Simulation summary

ZnTl2SnAs4 (space group I-42m), on the lattice of ZnTl2SnP4 by DFT (r2SCAN) -> nearest-neighbor distance averaged over all atoms 2.458 angstrom, average nearest-neighbor distance at the 4-coordinate As site 2.534 angstrom
ordered Mg$_{0.25}$Cd$_{0.75}$Te (space group Pmm2, #25), [001]–[010] shear strain: +3.6% by hybrid DFT (HSE06) -> nearest-neighbor distance averaged over all atoms 2.814 angstrom, shortest Te–neighbor distance in the first coordination shell 2.787 angstrom, maximum distance from Te to its first-shell neighbors 2.856 angstrom
InAl2N3 (space group Imm2), +3.6% biaxial strain in the (001) plane, other dimensions held by DFT (r2SCAN) -> nearest-neighbor distance averaged over all atoms 1.972 angstrom, shortest Al–neighbor distance in the first coordination shell 1.929 angstrom, maximum distance from Al to its first-shell neighbors 1.966 angstrom
Al$_{2}$SSe$_{2}$ (space group Cc, #9) by DFT (r2SCAN) (remark: doubtful: two programs disagree under PBEsol) -> nearest-neighbor distance averaged over all atoms 2.282 angstrom
NbNiAs (space group P-62m), on the lattice of MoNiAs by DFT (r2SCAN) -> nearest-neighbor distance averaged over all atoms 2.383 angstrom, average nearest-neighbor distance at the 15-coordinate Nb site 2.850 angstrom
ordered Mg$_{0.25}$Cd$_{0.75}$S$_{0.75}$Te$_{0.25}$ (space group Pmn2$_{1}$, #31), constrained to the MgHg$_{3}$S$_{3}$Te lattice by hybrid DFT (HSE06) -> nearest-neighbor distance averaged over all atoms 2.546 angstrom, average nearest-neighbor distance at the 4-coordinate Cd site 2.633 angstrom
1T-HfSe2 (space group P-3m1), +3.6% shear strain between [1-100] and [11-20] by r2SCAN+rVV10 -> nearest-neighbor distance averaged over all atoms 2.651 angstrom, shortest Se–neighbor distance in the first coordination shell 2.651 angstrom, maximum distance from Se to its first-shell neighbors 2.682 angstrom
SrCaNI (space group R3m, #160), constrained to the SrCaNBr lattice by DFT (r2SCAN) -> nearest-neighbor distance averaged over all atoms 2.666 angstrom, average nearest-neighbor distance at the 6-coordinate I site 3.214 angstrom